DFT results

According to HSE, Cs3NaS4 [Immm] has an E_form of -0.96 eV/atom. At the PET-OMat-S (machine-learned potential) level, Ti3NbRu2 [P4/mmm] (at the lattice parameters of Ti3NbCo2) shows a bulk elastic modulus of 222 GPa. According to vdW-DF3-opt1, K2PdS2 [Cmc2_1] (remark: doubtful: it includes the strain energy of another functional's geometry) has an E_form of -1.04 eV/atom. According to GGA-PBEsol, Na6H2ClF3 [Cm] has an atomic volume of 14.5 A^3/atom. According to B3PW91, tetragonal BFO (+2.4% uniaxial strain parallel to [110]) has a net magnetization of 0.00 μB per atom. Measurements on BiFeO3 (perovskite) find a saturation moment per atom of 0.01 μB (in a saturating field, 5 K, weak ferromagnetism of canted antiferromagnet, epitaxial film, SQUID magnetometry). At the r²SCAN level, Mn2Ga3 [P4/m] (spin polarization neglected) shows a density of states within about 0.4 eV of the Fermi energy of 0.923 states/eV per atom and a total energy relative to the ferromagnetically initialized calculation of 1018 meV per Mn atom. At the r²SCAN level, Hg2SeTe [C2] shows an atomic volume of 32.5 A^3/atom. At the DD-r²SCANH level, CH4N2Se [Pmc2_1] (at 1 GPa) shows a theoretical lowest direct band-gap energy E_dir of 5.260 eV. According to LDA, C51H33Cl3O4S4 [P1] (at 2 GPa) has a hole effective mass (harmonic mean over directions) of 4.004 m0. At the GGA-PBEsol level, Ga4Al2N3AsP2 [R3] (+2.4% biaxial strain in the (0001) plane) shows a density of states within about 0.4 eV of the Fermi energy of 0.084 states/eV per atom, a strain energy E_s of 12.23 meV/atom and a direction-averaged in-plane stress σ_ip (positive for tension) of 5.065 GPa. According to RPA@PBEsol, Ta4TiVFe2 [P4/mmm] (remark: doubtful: it includes the strain energy of another functional's geometry) has an E_form of -0.06 eV/atom. According to r²SCAN+rVV10, Ta2V2CrRh [P-1] has an E_form of -0.13 eV/atom. At the PET-OMat-S (machine-learned potential) level, Mo2CrMn3 [R-3m] shows an E_form of -0.06 eV/atom. At the r²SCAN+D3(BJ)-ATM level, YRu3AlSn [P63/mmc] (+3.6% biaxial strain in the (0001) plane, other dimensions held) shows a theoretical electronic band gap of 0.00 eV. At the optB88-vdW level, LaMnTiPb2 [I-4m2] (remark: not the ground state; doubtful: it includes the strain energy of another functional's geometry) shows an E_form of -0.01 eV/atom. At the r²SCAN level, CrPt9Ag2 [P4/mmm] (AFM, alternating (001) planes) shows a density of states within about 0.4 eV of the Fermi energy of 0.953 states/eV per atom, a maximum spin magnetic moment on a single atom of 3.095 μ_B and a ΔE vs. ferromagnetic start of 15.80 meV per Cr atom. At the LDA level, MgYPd [P-62m] (remark: doubtful: it includes the strain energy of another functional's geometry) shows an E_form of -0.67 eV/atom. At the LDA level, AlInSi2Te6 [P312] shows an E_form of -0.22 eV/atom. According to HSE, Pt5Ni2 [I4/mmm] (+1.5% uniaxial strain parallel to [110]) (remark: doubtful: the cells may be in different spin or electronic states, so their differences needn't come from the stated change) has a density of states within about 0.2 eV of the Fermi energy of 0.543 states/eV per atom, a spin polarization P close to the Fermi level of -45.68 %, a maximum spin magnetic moment on a single atom of 1.089 μ_B, a strain energy E_s of -3.116 meV/atom and a σ (uniaxial, tension positive) of 0.423 GPa. At the r²SCAN+rVV10 level, Hf2V6SiGe3 [C2] shows a theoretical electronic band gap of 0.00 eV. According to SevenNet-0 (machine-learned potential), KCs3I4 [Cmmm] has an E_form of -1.66 eV/atom. At the HSE level, Co4SiGe [Pmc21] (remark: doubtful: the cell isn't fully relaxed) shows an E_form of -0.16 eV/atom. At the HSE level, KMgSbBr2Cl4 [C2] shows an E_form of -1.47 eV/atom. According to GGA-PBEsol, AuCd4 [I4/m] has an atomic volume of 19.4 A^3/atom.